Calculated properties

| Formula | Space group | Theory | Volume [Å³ per atom] |
|---|---|---|---|
| W3Ge2Si4 | C222 | GGA-PBEsol | 14 |